Ir2 W1 (P2₁/m) by DFT-LDA => volume per atom 14.2 A^3/atom